Compound  System  Method  Bond length Si-Co [Å]  Shortest bond length Si-Si [Å]  Longest bond length Si-Si [Å]  Bond length Si-F (to the adsorbate) [Å]
pristine CoSi2(111) terminated by a complete Si–Co–Si triple layer  surface Si atom (bonded to 3 Co and 3 Si, and to F of the adsorbate; 0.1 Å below the adsorbate-free surface's top heavy atom) beside adsorbed atomic F, areal coverage of 0.91 per square nanometer  r2SCAN+rVV10  2.31  2.57  2.58  1.61